DFT (r2SCAN) gives an O atom (bonded to 1 In, 1 Ga and 1 Zn; to 2 In, 1 Ga and 1 Zn without the defect; 2.36 Å from the defect) at an O vacancy holding two H (charge +2; as one H on metal and a hydroxyl; the missing O was bonded to 2 Ga and 1 Zn; nearest metals Ga at 1.8 Å, Zn at 1.9 Å, Ga at 2.4 Å, In at 2.8 Å and Zn at 3.6 Å) in a-InGaZnO4 cooled at a rate of 270 × 10¹² K/s (remark: not checked against measurements; a learned potential made the glass; includes a lasting rearrangement of the glass; without the cell's charged background, about 0.2 eV higher per unit of positive charge; with the core hole its sign may differ) an initial-state chemical shift of the O 1s binding energy from its mean in the defect-free film of 0.51 eV and an initial-state O 1s core-level binding energy shift relative to the same atom in the defect-free structure of -0.20 eV.
DFT (r2SCAN) predicts that an O atom (bonded to 2 In and 2 Zn; 3.46 Å from the defect) at interstitial H (charge -1; as H on metal; nearest metals Zn at 1.5 Å, Ga at 2.1 Å, In at 3.3 Å, Zn at 3.4 Å and Ga at 3.5 Å) in amorphous In-Ga-Zn oxide (In:Ga:Zn = 1:2:1) (remark: not checked against measurements; a learned potential made the glass; usually not the lowest form at this charge; includes a lasting rearrangement of the glass; without the cell's charged background, about 0.2 eV higher per unit of positive charge; with the core hole its sign may differ) has an initial-state chemical shift of the O 1s binding energy from its mean in the defect-free film of 0.08 eV and an initial-state O 1s core-level binding energy shift relative to the same atom in the defect-free structure of 0.04 eV.
DFT (r2SCAN) gives an O atom (bonded to 4 Zn; 3.75 Å from the defect) at an O vacancy (charge +2; the missing O was bonded to 2 Ga and 2 Zn; nearest metals Zn at 2.4 Å, Ga at 2.4 Å, Zn at 2.5 Å, Ga at 3.0 Å and Zn at 3.1 Å) in amorphous oxide with a metal composition of In:Ga:Zn = 1:3:6 (remark: not checked against measurements; a learned potential made the glass; without the cell's charged background, about 0.2 eV higher per unit of positive charge; with the core hole its sign may differ) an initial-state chemical shift of the O 1s binding energy from its mean in the defect-free film of -0.04 eV and an initial-state O 1s core-level binding energy shift relative to the same atom in the defect-free structure of -0.21 eV.
DFT (r2SCAN) gives an O atom (bonded to 4 In; 3.18 Å from the defect) at interstitial H (charge +1; as a hydroxyl; nearest metals In at 2.5 Å, In at 2.6 Å, In at 2.8 Å, In at 2.9 Å and In at 2.9 Å) in amorphous In-Ga oxide (In:Ga = 3:1) (remark: not checked against measurements; a learned potential made the glass; without the cell's charged background, about 0.2 eV higher per unit of positive charge; with the core hole its sign may differ) an initial-state chemical shift of the O 1s binding energy from its mean in the defect-free film of 0.21 eV and an initial-state O 1s core-level binding energy shift relative to the same atom in the defect-free structure of 0.10 eV.
DFT (r2SCAN) gives an O atom (bonded to 3 Ga; 3.80 Å from the defect) at interstitial H (charge -1; as H on metal; nearest metals Ga at 1.7 Å, Ga at 2.0 Å, Ga at 2.2 Å, Ga at 2.7 Å and Ga at 2.9 Å) in amorphous gallium zinc oxide with an atomic Ga:Zn ratio of 5:1 (remark: not checked against measurements; a learned potential made the glass; usually not the lowest form at this charge; without the cell's charged background, about 0.2 eV higher per unit of positive charge; with the core hole its sign may differ) an initial-state chemical shift of the O 1s binding energy from its mean in the defect-free film of -0.30 eV and an initial-state O 1s core-level binding energy shift relative to the same atom in the defect-free structure of -0.29 eV.
DFT (r2SCAN) gives an O atom (bonded to 4 In; 2.48 Å from the defect) at an O vacancy (charge +2; the missing O was bonded to 3 In and 1 Ga; nearest metals Ga at 1.6 Å, In at 2.1 Å, In at 2.5 Å, In at 2.8 Å and In at 3.3 Å) in amorphous oxide with a metal composition of In:Ga:Zn = 4:1:1 (remark: not checked against measurements; a learned potential made the glass; without the cell's charged background, about 0.2 eV higher per unit of positive charge; with the core hole its sign may differ) an initial-state chemical shift of the O 1s binding energy from its mean in the defect-free film of 0.19 eV and an initial-state O 1s core-level binding energy shift relative to the same atom in the defect-free structure of 0.06 eV.
DFT (r2SCAN) predicts that an O atom (bonded to 1 In and 2 Ga; 2.51 Å from the defect) at an O vacancy holding two H (charge 0; as two H on metals; the missing O was bonded to 3 In; nearest metals In at 2.0 Å, In at 2.2 Å, In at 2.3 Å, Ga at 3.0 Å and Zn at 3.1 Å) in amorphous oxide with a metal composition of In:Ga:Zn = 4:2:3 (remark: not checked against measurements; a learned potential made the glass; with the core hole its sign may differ) has an initial-state chemical shift of the O 1s binding energy from its mean in the defect-free film of 0.12 eV and an initial-state O 1s core-level binding energy shift relative to the same atom in the defect-free structure of 0.22 eV.
DFT (r2SCAN) gives an O atom (bonded to 1 Ga and 2 Zn; to 1 Ga and 3 Zn without the defect; 2.74 Å from the defect) at an O vacancy (charge 0; the missing O was bonded to 1 Ga and 2 Zn; nearest metals Ga at 1.6 Å, Zn at 1.6 Å, Zn at 2.8 Å, Zn at 3.0 Å and Zn at 3.3 Å) in amorphous In-Ga-Zn oxide (In:Ga:Zn = 2:1:1) (remark: not checked against measurements; a learned potential made the glass; with the core hole its sign may differ) an initial-state chemical shift of the O 1s binding energy from its mean in the defect-free film of -0.10 eV and an initial-state O 1s core-level binding energy shift relative to the same atom in the defect-free structure of 0.02 eV.
DFT (r2SCAN) predicts that an O atom (bonded to 2 In, 1 Ga and 1 Zn; 3.73 Å from the defect) at interstitial H (charge -1; as a hydroxyl; nearest metals Zn at 2.5 Å, Zn at 2.6 Å, In at 2.7 Å, In at 2.9 Å and Zn at 2.9 Å) in amorphous oxide with a metal composition of In:Ga:Zn = 2:1:3 (remark: not checked against measurements; a learned potential made the glass; it may ionize in a larger cell; metals trap two of the electrons, and in HSE06 such forms are almost never as stable as charge +1; without the cell's charged background, about 0.2 eV higher per unit of positive charge; with the core hole its sign may differ) has an initial-state chemical shift of the O 1s binding energy from its mean in the defect-free film of 0.25 eV and an initial-state O 1s core-level binding energy shift relative to the same atom in the defect-free structure of -0.23 eV.
DFT (r2SCAN) predicts that an O atom (bonded to 3 In and 1 Zn; 3.78 Å from the defect) at an O vacancy holding one H (charge +1; as H on metal; the missing O was bonded to 3 In and 1 Zn; nearest metals Zn at 1.6 Å, In at 2.1 Å, In at 2.6 Å, Zn at 3.0 Å and In at 3.0 Å) in amorphous oxide with a metal composition of In:Ga:Zn = 5:1:3 (remark: not checked against measurements; a learned potential made the glass; without the cell's charged background, about 0.2 eV higher per unit of positive charge; with the core hole its sign may differ) has an initial-state chemical shift of the O 1s binding energy from its mean in the defect-free film of 0.46 eV and an initial-state O 1s core-level binding energy shift relative to the same atom in the defect-free structure of 0.04 eV.
DFT (r2SCAN) gives an O atom (bonded to 2 Ga and 1 Zn; 3.51 Å from the defect) at interstitial H (charge -1; as a hydroxyl; nearest metals Ga at 2.3 Å, Zn at 2.5 Å, Ga at 2.8 Å, Zn at 2.8 Å and Ga at 2.9 Å) in amorphous oxide with a metal composition of In:Ga:Zn = 1:3:2 (remark: not checked against measurements; a learned potential made the glass; metals trap two of the electrons, and in HSE06 such forms are almost never as stable as charge +1; without the cell's charged background, about 0.2 eV higher per unit of positive charge; with the core hole its sign may differ) an initial-state chemical shift of the O 1s binding energy from its mean in the defect-free film of -0.15 eV and an initial-state O 1s core-level binding energy shift relative to the same atom in the defect-free structure of 0.06 eV.
DFT (r2SCAN) gives an O atom (bonded to 2 In and 1 Ga; 3.13 Å from the defect) at an O vacancy holding one H (charge +1; as H on metal; the missing O was bonded to 3 In; nearest metals In at 2.0 Å, In at 2.0 Å, In at 2.2 Å, Ga at 3.5 Å and Zn at 3.7 Å) in amorphous oxide with a metal composition of In:Ga:Zn = 3:1:2 (remark: not checked against measurements; a learned potential made the glass; without the cell's charged background, about 0.2 eV higher per unit of positive charge; with the core hole its sign may differ) an initial-state chemical shift of the O 1s binding energy from its mean in the defect-free film of 0.25 eV and an initial-state O 1s core-level binding energy shift relative to the same atom in the defect-free structure of 0.20 eV.
DFT (r2SCAN) gives an O atom (bonded to 4 In; to 3 In without the defect; 2.52 Å from the defect) at interstitial H (charge -1; as H on metal; nearest metals In at 1.8 Å, In at 1.9 Å, Ga at 3.1 Å, Ga at 3.3 Å and In at 3.3 Å) in amorphous oxide with a metal composition of In:Ga:Zn = 10:1:1 (remark: not checked against measurements; a learned potential made the glass; usually not the lowest form at this charge; includes a lasting rearrangement of the glass; without the cell's charged background, about 0.2 eV higher per unit of positive charge; with the core hole its sign may differ) an initial-state chemical shift of the O 1s binding energy from its mean in the defect-free film of -0.24 eV and an initial-state O 1s core-level binding energy shift relative to the same atom in the defect-free structure of 0.03 eV.
DFT (r2SCAN) gives an O atom (bonded to 3 Ga; 2.82 Å from the defect) (the higher in shift of 2 such) at an O vacancy (charge 0; the missing O was bonded to 3 Ga; nearest metals Ga at 1.4 Å, Ga at 1.6 Å, Ga at 2.1 Å, Ga at 3.0 Å and Ga at 3.4 Å) in amorphous-phase Ga2O3 (remark: not checked against measurements; a learned potential made the glass; with the core hole its sign may differ) an initial-state chemical shift of the O 1s binding energy from its mean in the defect-free film of 0.28 eV and an initial-state O 1s core-level binding energy shift relative to the same atom in the defect-free structure of 0.42 eV.